Formula; Symmetry; System; Theory; Remark; Result
HF2⁻-induced Ge–Ge cleavage of GeH2(GeH3)-GeH3 in water (cluster model for Ge); -; adduct-free direct pathway, 1 M etchant, 4 added explicit waters; LC-ωPBE-D3(BJ)/SMD//B3LYP-D4; "this method missed its lab check; the change with temperature is unreliable; rough, as its top isn't a saddle; ωB97M-V's barriers for Ge and SiGe are far above those from measured etch rates"; per-bond log10 TST rate (rate in s⁻¹) for 1 M etchant at T = 80 °C -12.3
amorphous oxide of In and Ga in the atomic ratio 2:1; -; "O atom (bonded to 2 In and 2 Ga; 3.65 Å from the defect) at interstitial H (charge -1; as a hydroxyl; nearest metals Ga at 2.3 Å, Ga at 2.4 Å, In at 2.6 Å, In at 2.8 Å and Ga at 3.0 Å)"; r2SCAN meta-GGA; "such values missed their lab check; a learned potential made the glass; it may ionize in a larger cell; metals trap two of the electrons, and in HSE06 such forms are almost never as stable as charge +1; includes a lasting rearrangement of the glass"; "C_Q(¹⁷O) -2.87 MHz; EFG tensor asymmetry 0.75"
bare TiN(100); -; intact adsorbed BH3, coverage 0.86 per nm²; r2SCAN on r2SCAN+rVV10 geometries; -; work function of the adsorbate-covered surface 3.07 eV
TaI5 adsorbed on Si-terminated TaSi2(10-12) precovered with 13.8 H per nm²; -; 1.53 nm² cell; RPBE//rev-vdW-DF2; "the same calculation in rev-vdW-DF2 missed its lab check on clean surfaces; an adsorbed state may be short-lived; the clean surface was searched harder than the layer; it binds differently on the clean surface"; adsorption energy relative to that on the clean surface (positive = destabilized) 1.17 eV
orthorhombic Hf0.5Zr0.5O2(100)/amorphous SiO2 stack; -; "Hf atom (bonded to 6 O at 1.93 to 2.57 Å; 4.6 Å from the defect's centre; 1.4 Å into the orthorhombic Hf0.5Zr0.5O2 from the interface) at an O vacancy with added H (charge +3; 1.4 Å into the amorphous SiO2 from the interface) in a stack"; r2SCAN ΔSCF on HSE06 geometries; "atoms' shifts narrowly missed their lab check; one small model of the interface; the alloy is an ordered stand-in; includes a wider rearrangement of the stack; atoms move off their sites; the passivant doesn't stay bonded at the defect; the frozen core made Hf's shifts 21% too large in test molecules"; Hf 4f BE shift with respect to the mean line of pristine o-Hf0.5Zr0.5O2 0.35 eV
Pca2_1 ZrO2 (100) slab in vacuum (6 cation layers); -; polar axis c, 1×2 cell, bare, 1 Ca for Zr and 1 O vacancy per 51 Å² cell, dopants in the middle layers; PBEsol on r2SCAN+rVV10 geometries; "not checked against measurements; the doped film is only metastable; includes a rearrangement of a face"; "E_sol per Ca (rocksalt CaO → monoclinic ZrO2) 0.907 eV per Ca; absolute change on doping in the vacuum-level difference between the two faces 0.35 eV"
the reaction CH3OH* → CH2OH* + H* on Ir(211) precovered with 1.6 acac per nm²; -; 1.82 nm² cell, acac: acetylacetonate; RPBE//rev-vdW-DF2; "the layer has a lower arrangement that the search missed; the layer rearranges into a higher form than its reference, and a lower one may exist; the search may have missed a lower arrangement of the layer"; "forward activation barrier from the adsorbed reactant 0.38 eV; activation energy of the reverse reaction from the separately adsorbed products 0.91 eV"
sinoite (disilicon dinitride oxide); -; defect pair of a N-on-O antisite and a B dopant on a Si site (N_O–B_Si), charge -1, spin 1/2, about C1 symmetry, nucleus: B with 4 N at 1.51 to 1.60 Å, part of the defect, 1.51 Å from the atom with the most spin; HSE06 hybrid DFT; -; "C_Q(¹¹B) -0.57 MHz; asymmetry parameter of the electric-field-gradient (EFG) tensor 0.05; spin-up minus spin-down electron count in the atom's Voronoi cell -0.010 electrons; s contribution to the site's PAW-sphere spin magnetisation -0.005 electrons; integrated p spin density inside the atomic PAW sphere -0.016 electrons"
Pb adatom on a free-standing GaSe monolayer containing a single top-layer Se vacancy; -; adsorption from the upper side, relaxed; r2SCAN+rVV10; this method missed its lab check; height above the mid-plane of the sheet 3.30 angstrom
reaction Ru(CH2CHCHCH2)(PhEt)* → Ru(cyclo[C(CH2CH2)CHCHCHCHCH])(CH2CHCHCH2)* + H* on Ru(10-15) precovered with 5.9 CO per nm²; -; 1.69 nm² cell, PhEt: ethylbenzene; r2SCAN+rVV10//rev-vdW-DF2; "the same calculation in rev-vdW-DF2 missed its lab check on clean surfaces' barriers; an adsorbed state may be short-lived"; forward activation barrier from the adsorbed reactant 1.07 eV
a single Mn adatom on Cu(111) under 3% of biaxial compression; -; -; r2SCAN+rVV10; not checked against measurements; E_a for hopping along the fast-diffusion direction 0.023 eV
2H-aluminium nitride; -; Mn dopant on an Al site (Mn_Al), charge 0, spin 2, about C3v symmetry, nucleus: Al with 4 N at 1.86 to 1.90 Å, 3.13 Å from the atom with the most spin, mean of 6 alike; HSE06 hybrid DFT; the isotropic part lacks core polarization; "principal ²⁷Al hyperfine coupling of smallest magnitude 3.49 MHz; ²⁷Al principal hyperfine constant A_ii (middle in magnitude) 3.94 MHz; largest-magnitude principal value of the ²⁷Al hyperfine tensor 5.76 MHz"
Ni_i in amorphous La2Si2O7; -; q = +1, cell-to-cell mean; DD-PBE0 on r2SCAN geometries; "not checked against measurements; a learned potential made the glass; may be too low, as a lower state was found; a lower path may be missing"; diffusion barrier for 10 Å of travel starting at the global-minimum site 1.81 eV
MgCl2(10-14) slab; -; ligand transfer Cl* + SiI(CH3)3 → I* + SiCl(CH3)3, which hands I to a top Mg atom (originally bonded to 5 Cl), 1.56 nm^2 surface supercell; r2SCAN+rVV10; -; "ZPE correction to the activation energy from the adsorbed state -0.01 eV; difference in zero-point vibrational energy between the transition state and the separated reactants -0.01 eV; zero-point correction to the adsorption energy before reaction 0 eV; ΔE_ZPE for the reaction, from isolated reactants to isolated products 0.01 eV"
the reaction AlCl3* → AlCl2* + Cl* on Al-terminated Al3Ti(110) precovered with 15.0 F per nm²; -; 1.4 nm² cell; optB88-vdW//rev-vdW-DF2; "the same calculation in rev-vdW-DF2 missed its lab check on clean surfaces' barriers; the saddle has no imaginary mode on a rigid slab; the surface itself rearranges; counts from the reactant's rearranged layer; may include a further rebuilding of the surface; it binds differently on the clean surface"; coverage-induced shift of the transition-state energy from its clean-surface value, both relative to the gas phase 1.05 eV
Ga vacancy near the GaN(0001)/HfO2 interface; -; d = 4.2 Å from interface 2 into GaN, (000-1) N-face of GaN abutting HfO2, NN: 4 N; TASK; "one site in one model; the same calculation in HSE06 missed its lab check"; "effective correlation energy U_eff at charge state -1 0.28 eV; effective correlation energy U_eff at charge state -2 0.41 eV"
monoclinic hafnium(IV) oxide; P2_1/c, monoclinic; defect pair of a Ta dopant on a Hf site and a Sr dopant on a Hf site (Ta_Hf–Sr_Hf), ground-state configuration in each charge state; r2SCAN meta-GGA; "the supercell may bias an open shell's anisotropy; not checked against measurements"; "dE_f/dε_∥ ((001) biaxial strain, tension positive, charge state -2, E_F = E_VBM) -277 meV/%; strain sensitivity of the charged-state formation energy at the VBM, q = -2, uniaxial tensile stress along [100], signed per unit tensile strain -156 meV/%"
molybdenum (321) surface with adsorbed MoO3; -; cell cross-section 1.11 nm^2; rev-vdW-DF2; -; "WF at 8.1 per nm² 5.88 eV; average net Bader charge on each adsorbate at 8.1 nm^-2 -0.99 e"
second transition state of water-phase Si-O scission in the low-k organosilicate model Si(CH3)(OH)2-OSiH3 by HF2⁻; -; "no further explicit waters, etchant at 1 mol/L, associative path; at this point: Si-O breaks"; ωB97M-V/SMD//B3LYP-D4; -; "Wiberg bond index of the Si–O bond to the leaving group 0.22; IAO charge on the central Si atom 1.85 e; IAO atomic charge on the departing O atom -1.00 e"
titanium; P6_3/mmc, hexagonal; freestanding (0001) thin film (t = 1.16 nm), number of atomic layers: 5, T: 300 K, transport axis: [1-100]; PBEsol on rescaled r2SCAN geometries; "not checked against measurements; functionals differ widely on its moments"; "width-normalized ballistic conductance 13.8 G₀/nm; specific ballistic conductance G_b/A 0.932 ×10¹⁵ S/m²; ballistic conductance per unit area normalised by its bulk value 1.48; electrical conductivity normalized to the bulk value for the same constant relaxation time 1.33"
elementary step RuCl4(ads) → RuCl3(ads) + Cl(ads) on CsCl-structured RuSi(110) terminated by both Ru and Si, at Ru precoverage of 16.5 nm⁻²; -; cell cross-section 0.97 nm^2; harmonic transition-state theory on rev-vdW-DF2; "this method missed its lab check on clean surfaces' barriers; the program warned about an electronic state; an adsorbed state may be short-lived; it may split as it lands; may be too fast, as any rise to the separated fragments isn't counted"; "log10 of the forward rate coefficient in s⁻¹ at 200 °C 12.0; log10 of the forward rate coefficient in s⁻¹ at 300 °C 12.2; log10 of the forward rate coefficient in s⁻¹ at 400 °C 12.3"
gaseous CuCl(NH3); -; name: amminechlorocopper; binary-encounter-Bethe (BEB) theory on G0W0 levels//ωB97X-D3(BJ); not checked against measurements; "Maxwellian electron-impact ionization rate coefficient at T_e = 2 eV 4.1e-16 m³/s; Maxwellian electron-impact ionization rate coefficient at T_e = 3 eV 2.7e-15 m³/s; Maxwellian electron-impact ionization rate coefficient at T_e = 5 eV 1.5e-14 m³/s; Maxwellian electron-impact ionization rate coefficient at T_e = 10 eV 7e-14 m³/s"
aqueous conversion of [Cu(H2O2)(O2)(H2O)4]⁺ (octahedral, triplet, ligand bound by 1 O and 1 OH, protonated at O and coordinated O) to [Cu(H2O2)(O2)(H2O)3]⁺ (square pyramidal, triplet, ligand bound by 1 O and 1 OH, protonated at O and coordinated O); -; "balanced by liquid water; ligand, in any protonation state: peroxide"; r2SCAN-D4/SMD//B3LYP-D4 with no outer waters; "not checked against measurements; a ligand is largely a radical, so the oxidation state is only formal"; standard Gibbs free energy change at 25 °C 3.6 kJ mol⁻¹
amorphous oxide of In and Zn in the atomic ratio 1:2; -; "In atom (bonded to 5 O; 3.85 Å from the defect) at an O vacancy holding one H (charge +1; as H on metal; the missing O was bonded to 2 In and 1 Zn; nearest metals Zn at 1.8 Å, In at 2.0 Å, In at 2.3 Å, In at 3.2 Å and Zn at 3.5 Å)"; r2SCAN meta-GGA; "not checked against measurements; a learned potential made the glass; without the cell's charged background, about 0.2 eV higher per unit of positive charge; with the core hole its sign may differ"; "initial-state ΔBE(In 1s) vs. the In mean in the defect-free film 0.38 eV; change in the atom's initial-state In 1s binding energy on introducing the defect 0.16 eV"
interstitial N atom beneath the ScSi(010) surface with Sc termination; -; axes c < a < b, 1.7×10¹⁴ N atoms/cm², most stable site 2.15–4.3 Å deep; BEEF-vdW on rescaled rev-vdW-DF2 geometries; "the same calculation in rev-vdW-DF2 missed its lab check on pure metals; run without spin, though it may be magnetic; reference state: run without spin, though it may be magnetic"; relative energy (on-surface nitrogen taken as zero) -0.07 eV
Mn substituting for Al at the Σ3 (112)[1-10] symmetric tilt grain boundary in IrAl with the CsCl structure; -; 0.88 nm² per solute atom; r2SCAN meta-GGA; not checked against measurements; solute binding energy at the most stable site relative to a substitutional site in bulk IrAl, negative if bound -0.06 eV
(01-12) FeF3 at the fivefold site; -; reaction Fe(acac)2* + F* + Hacac(g) → Fe(acac)3* + HF(g) at a top Fe atom (originally bonded to 5 F), 1.33 nm^2 surface supercell; rev-vdW-DF2//r2SCAN+rVV10; "not checked against measurements; a state may be metastable; crowded by its periodic images"; reaction energy of the ligand's uptake 1.16 eV
GaEt3 adsorbed on fluorinated rutile SnO2(110), with 4.7 terminal F and 4.7 bridging F per nm²; -; coverage 0.78 per nm², reacted: split into GaC4H10 (on F) and C2H5 (on F), 1 Ga-C bond opened; RPBE-D3//r2SCAN+rVV10; "not checked against measurements; electrons probably enter the slab's conduction band, so it's sensitive to the cell and method; depends on the slab's thickness; other products may be lower"; ΔE_ads, reactive, from the gas phase (exothermic < 0) -2.87 eV
wurtzite gallium mononitride; P6_3mc, hexagonal; defect pair of a S dopant on a N site and a B dopant on a Ga site (S_N–B_Ga), charge +1, Cs symmetry, local vibrational mode: the 2nd highest of 8; PBEsol at r2SCAN's lattice; -; harmonic frequency 792 1/cm
4H-SiC; P63mc; Ti on Si's site next to a vacancy of C, 4H polytype, charge +2, on the C site with 4 Si at 1.88 to 1.90 Å and the Si site with 4 C at 1.88 to 1.89 Å; r2SCAN meta-GGA; "such values missed their lab check; the frozen core may make Si's shifts 10 to 20% too large"; "mean initial-state Si 2p binding energy shift of 3 atoms at 2.4 Å from the defect centre, relative to the pristine crystal 1.37 eV; mean initial-state Si 2p binding energy shift of 2 atoms at 3.2 Å from the defect centre, relative to the pristine crystal 0.76 eV"
H diffusion along the coincidence interface of Cu(111) with N-terminated wurtzite AlN(000-1); -; 13:9 supercell match, relative rotation 13.9°, with the strain (-2.2% and -2.2%) applied to AlN; r2SCAN meta-GGA; "this method missed its lab check; an idealized interface; some host atoms leave their sites in the lowest form; the cell's two interfaces act on each other across the thin layer"; segregation energy, E_seg, with respect to the most stable bulk site in Cu (negative for attraction) -1.05 eV
OH-terminated α-cristobalite SiO2(101) with 4.9 single Si-OH groups per nm²; -; "band of the Si-O stretch of OH bonded to Si (mixed with the bend of OH bonded to Si; motion of the slab's own bonds; the higher in wavenumber of 2 such; 2 modes per cell) at the reacting site after the step O-H* + SiMe3(OMe) → O-SiMe2(OMe)* + CH4, supercell cross-section 1.6 nm²"; DFT (PBEsol); the product may have lower forms; mean length of the bonds involved in the stretch 1.625 angstrom